Calculated properties

r²SCAN with HSE06 band edges predicts that a Fe atom occupying a Si lattice site (Fe_Si) in α-Si3N4 (P31c) (Wyckoff position 6c, coordinated by 4 N at an average distance of 1.74 Å, most favourable growth conditions, Δμ_Fe = 0 eV and Δμ_Si = -1.6 eV relative to the elemental phases) (remark: not checked against measurements) has a formation energy with Fermi level at valence band top (charge +1) of 2.49 eV, a formation energy with Fermi level at valence band top (charge 0) of 3.21 eV, a formation energy with Fermi level at valence band top (charge -1) of 4.89 eV, a formation energy with Fermi level at valence band top (charge -2) of 9.23 eV and a formation energy with Fermi level in mid gap of 1.83 eV.

r²SCAN on r²SCAN+rVV10 geometries predicts that an N atom (bonded to 2 C and Si, and to Co of the surface; one of 2 alike) of intact adsorbed SiMe2(NMe2)2 on bare (0001)-oriented cobalt surface (θ = 1.19 nm⁻²) has a Bader charge of N (ground state) of -1.46 e.

optB88-vdW//r²SCAN+rVV10 predicts that the reaction Hf(OiPr)4 → C12H27HfO4* + H* (by C-H scission; Hf(OiPr)4 = tetraisopropoxohafnium) at a full inhibitor layer of aniline (bound by aniline → C6H6N* + ½ H2; 1.9 per nm²), less one molecule per cell, on bare Ru(0001) (1.57 nm² cell) (remark: not checked against measurements) has a transition-state energy (relative to the separated reactants) of -1.47 eV, an activation barrier (from the adsorbed state) of 0.92 eV, a shift of the transition-state energy by the inhibitor (inhibited less uninhibited surface, each at its best site) of 0.66 eV and a reaction energy (from the separated reactants to the adsorbed products) of -2.13 eV.

optB88-vdW//rev-vdW-DF2 gives the elementary step CH3C(O)2CHC(CH3)O* + * → CH3C(CH)O* + CH3C(O)O* on Rh(111) (remark: not checked against measurements) a reaction energy (each species adsorbed separately) of -1.41 eV.

harmonic transition-state theory on optB88-vdW//rev-vdW-DF2 predicts that the reaction TiCpCl3* → TiCpCl2* + Cl* on Al-terminated Al3Ti(110) (remark: the same calculation in rev-vdW-DF2 missed its lab check on barriers) has a log10 of the forward rate constant in s⁻¹ (200 °C) of 9.0, a log10 of the forward rate constant in s⁻¹ (300 °C) of 9.5, a log10 of the forward rate constant in s⁻¹ (400 °C) of 9.9, a log10 of the backward rate constant in s⁻¹ (300 °C, per site at unit coverages) of 3.7 and a log10 of the reaction probability per collision from the gas (300 °C) of 0.0.

rev-vdW-DF2//r²SCAN+rVV10 gives an inhibitor layer of butylphosphonic acid (bound by BuPO3H2 + OH* → PC4H10O3* + H2O) on methylated amorphous SiO2 (a model of SiOCH), with 2.8 Si-CH3 and 1.4 OH per nm² (1.45 nm² cell) (remark: r2SCAN+rVV10 missed its lab check on layers' densities and losses; another form might fill its gaps; one patch of a glass that a learned potential made; the slab may have a lower form) a reaction energy per added molecule (from 0 to 0.7 per nm²) of -0.48 eV and a reaction energy per added molecule (from 0.7 to 1.4 per nm²) of 0.34 eV.

harmonic transition-state theory on optB88-vdW//rev-vdW-DF2 predicts that NH3* dissociation to NH2* + H* on Cl/Mo(110) with 5.3 Cl atoms/nm² (1.12 nm² surface supercell) (remark: the same calculation in rev-vdW-DF2 missed its lab check on clean surfaces' barriers; the layer rearranges into a higher form than its reference, and a lower one may exist; any barrier to entering the layer is left out) has a log10 of the reaction probability per collision from the gas (300 °C, if the layer doesn't block it) of -3.3.

r²SCAN+rVV10 predicts that HfO2 (polar orthorhombic, Pca2_1) with Sc on 6.25% of cation sites and O-site vacancies of which 1.56% of O sites are compensating and 1.56% uncompensated (unstressed, one Hf30Sc2O62 special quasi-random structure, single-domain, long axis labelled 1, positive 3 along the polarization relative to the fluorite parent phase) (remark: not checked against measurements) has a piezoelectric constant d33 of -2.3 pm/V, a piezoelectric constant d31 of -1.9 pm/V, a piezoelectric constant d32 of -1.7 pm/V, a piezoelectric constant d15 of -2.0 pm/V, a piezoelectric constant d24 of 7.2 pm/V and a piezoelectric constant d33,f of a clamped film (along c) of -3.41 pm/V.

detailed balance with unit sticking on RPBE//rev-vdW-DF2 gives CH3I adsorbed on the Al/Ir-terminated IrAl(110) surface (remark: the same calculation in rev-vdW-DF2 missed its lab check on binding energies) a log10 of the desorption rate constant in s⁻¹ (200 °C) of 13.2, a log10 of the desorption rate constant in s⁻¹ (300 °C) of 13.5 and a log10 of the desorption rate constant in s⁻¹ (400 °C) of 13.6.

RPBE//r²SCAN+rVV10 gives the ligand transfer Cl* + CH3COOH → CH3COO* + HCl, which hands CH3COO to a top Hf atom (originally bonded to 4 O and 3 Cl) on Cl-terminated m-HfO2(-111) (9.2 Cl nm⁻²) (surface unit cell of 1.31 nm²) (remark: r2SCAN+rVV10 missed its lab check on barriers; includes the strain of a crowded layer) an activation barrier (from the adsorbed state) of 0.83 eV, a transition-state energy (relative to the separated reactants) of 1.17 eV and an overall barrier (largest rise from any state to a later one, desorption included) of 1.17 eV.

r²SCAN+rVV10 gives the etch step *Zr + *OH + HCl(g) → *Zr-Cl + H2O(g) (HCl turning OH into H2O; once the site has reacted with 1 HCl) on pristine monoclinic ZrO2(-111) (surface unit cell of 1.33 nm²) a Bader charge of the reacting O atom at the transition state of -1.30 e, a Bader charge of the reacting Cl atom at the transition state of -0.37 e and a Bader charge of the reacting H atom at the transition state of 0.38 e.

ωB97X-D3(BJ) predicts that gaseous BeS (name: beryllium monosulfide) has a Hirshfeld charge on the Be atom of 0.46 e and a Hirshfeld charge on the S atom of -0.46 e.